[DD-PBE0 on HSE06 geometries] 4H-SiC (P63mc), P on C's site next to vanadium (V, which isn't a vacancy) on Si's site, 4H polytype, charge 0, spin 1, on the quasi-cubic site of C and the quasi-cubic site of Si, about C3v symmetry: net spin magnetization summed over all C sites = 0.12 electrons, net spin magnetization summed over all P sites = 0.03 electrons, net spin magnetization summed over all Si sites = 0.17 electrons, net spin magnetization summed over all V sites = 1.69 electrons